{"formula": "β-Si3N4(0001) with 6.0 NH2 and 6.0 NH per nm²", "case": "Si atom (in C4H12N2Si; bonded to 2 N, and to N of the surface) of the adsorbed product of the step N-SiH(NMe2)2* + H → N-Si(NMe2)2* + H2 (earlier: SiH(NMe2)3 binds at N-H and loses NMe2 as HNMe2), coverage 0.67 per nm²", "xc": "r²SCAN on r²SCAN+rVV10 geometries", "remark": "the product may have lower forms", "Bader charge of Si (ground state) [e]": 2.29, "Bader charge of Si (with the core hole, counting its charge) [e]": 2.20, "local spin moment of Si (ground state) [μB]": 0.24, "local spin moment of Si (with the core hole) [μB]": 0.20, "adsorbate's gain of Bader electrons with the core hole (which overstates the charge transfer)": 0.45}